Simulation summary

Calculations on the product complex of the gas-phase ligand exchange Ti(CH3)2Cp2 + AlCl3 → Ti(CH3)Cp2Cl + Al(CH3)Cl2 (singlet) with PW6B95-D3(BJ)//ωB97X-D3(BJ) (remark: not checked against measurements) yield a H − H(separated reactants) at 298 K of -146.1 kJ/mol.